PBEsol gives the (100) surface of AlCu$_{2}$Ni (I$\bar{4}$m2, #119) (3.6-Å-thick slab) an electronic density of states near the Fermi level (within about 0.2 eV) of 0.582 states/eV per atom.
optB86b-vdW predicts that a thin film exposing the (001) face of Al$_{2}$NiTi (approximately 12 Å thick, indexed in the ordered unit cell, with Ag on the outermost Al sites) has a computed E$_{g}$ of 0.00 eV.
PET-OMAD-S (machine-learned potential) gives the (11$\bar{2}$0) surface of Zn$_{3}$Mg$_{2}$S$_{3}$Te$_{2}$ (R3m, #160) (8.2-Å-thick slab) a γ$_{surf}$ of 0.35 J/m^2.
r²SCAN gives lead replacing calcium in Sc$_{2}$YCaSe$_{4}$ (P2/m, #10) (1 of 4 replaced) a substitutional energy of 4.02 eV.